First-principles data

Q: What does LAK on r2SCAN geometries give for an In atom (bonded to 5 O and 1 H; to 6 O without the defect; 2.13 Å from the defect) at an O vacancy holding one H (charge +1; as H on metal; the missing O was bonded to 2 In, 1 Ga and 1 Zn; nearest metals Ga at 1.7 Å, In at 2.4 Å, Zn at 2.6 Å, In at 2.8 Å and Zn at 3.2 Å) in InGaZnO₄ in the amorphous phase (remark: such values missed their lab check, which had only other elements; a learned potential made the glass)?
A: The C_Q(¹¹⁵In) is 197 MHz.